Simulation summary

[r²SCAN+rVV10] Am2Bi (space group I4/mmm): reflectance trough wavelength = 670 nm, dip reflectivity R_dip = 33 %